Simulation summary

| Crystal | Space group | Functional | Remark | Conduction-band effective mass [m_e] |
|---|---|---|---|---|
| rhombohedral InGa5Sb6 (indium gallium antimonide) | R3 | DFT-HSE06 | - | 0.04 |
| Sr3Sc2Cu2O5Te2 | I4/mmm | DFT-r2SCAN | doubtful | 0.35 |
| Ga4SeS5 | Cm | rVV10 | - | 0.14 |
| K4Na3AgO4 | I-42m | DFT-PBEsol | - | 0.33 |
| rhombohedral Na2SnTeO6 | R3 | TASK | - | 0.58 |
| CsSr2O6I | R3 | DFT-r2SCAN | - | 0.63 |
| orthorhombic SrCaHgF6 (strontium calcium mercury fluoride) | Imm2 | DFT-PBEsol | - | 0.68 |
| tetragonal Na5F4Br | I4/m | DFT-HSE06 | - | 0.49 |
| monoclinic Hf2SnS4Se2 | Cm | r²SCAN+D3(BJ) | - | 0.56 |
| rhombohedral ScLiSTe | R-3m | DFT (LDA) | - | 1.86 |
| Mg3ZnSi4As8 | P1 | DFT (LDA) | - | 0.12 |
| CuAl2SbSe2 | I-4m2 | TASK | - | 0.24 |
| YSc2Al2N5 | I4/mmm | DFT-r2SCAN | - | 0.30 |
| tetragonal ordered ZnS0.8Se0.2 | I-4 | mBJ | - | 0.25 |
| tetragonal Rb2GaH5 (rubidium gallium hydride) | I4mm | HISS | - | 0.77 |
| cubic NaSrCdBi intermetallic | F-43m | mBJ | doubtful: the gap is so narrow that the bands may be inverted | 0.18 |
| rhombohedral Cd3HgSeTe3 | R3m | HISS | - | 0.09 |
| tetragonal scheelite LuNbO4 | - | DFT (LDA) | - | 2.02 |
| orthorhombic Cs2KNaOAt2 | Immm | DFT-PBEsol | - | 0.28 |
| tetragonal CdHgZn2Te4 (cadmium mercury zinc telluride) | P-4m2 | DFT-r2SCAN | - | 0.07 |
| monoclinic RbNaZnS2 (rubidium sodium zinc sulfide) | C2/c | BEEF-vdW | - | 0.28 |
| rhombohedral CaGa4P4S | R3m | r²SCAN+D3(BJ)-ATM | - | 0.18 |
| rhombohedral ordered InSe0.5S0.5 | R3m | DFT (LDA) | - | 0.09 |
| monoclinic Cs2Au2Zn2Te3Se | Cm | r²SCAN+D4 | doubtful | 0.31 |
| RbHgBiBr3Cl3 | P1 | PBEsol+D3(BJ) | - | 0.89 |
| rhombohedral Bi2Sb2STe5 | R3m | rVV10 | doubtful: the gap is so narrow that the bands may be inverted | 0.13 |
| Cs2Rb2BeAs2 | R-3m | BEEF-vdW | - | 0.27 |
| Y2OH4 | R-3m | WC | - | 0.91 |
| monoclinic Cu2ZnIn2Se3S2 | Cm | DFT-r2SCAN | doubtful: the gap is so narrow that the bands may be inverted | 0.08 |
| SnPb3STe2Se | Pm | optB88-vdW | doubtful: the gap is so narrow that the bands may be inverted | 0.48 |
| rhombohedral Cd3Mg2SSe4 | R3m | HISS | - | 0.18 |
| triclinic La2YMoO6 (lanthanum yttrium molybdenum oxide) | P1 | DFT-HSE06 | not the ground state; doubtful | 2.28 |